Simulation summary

hybrid DFT (HSE06) predicts that CaRh₂O₄ [#62] has a calculated electronic band gap of 2.77 eV.